Calculated properties

Formula	Theory	Remark	Result
LiNbO$_{3}$ (11$\bar{2}$0) (lithium niobate structure)–Ni (111) interface	r²SCAN+rVV10	this method failed a lab check: a work of adhesion's change between two substrates	work of separation 1.34 J/m²; work of adhesion (at most twice the metal's surface energy) 1.34 J/m²; contact angle 117 degrees
amorphous La0.7Y0.3O1.29N0.14 on 4H-SiC	r²SCAN with hybrid band edges	a learned potential made the glass; this method failed a lab check: barrier for electrons	electron barrier 0.035 eV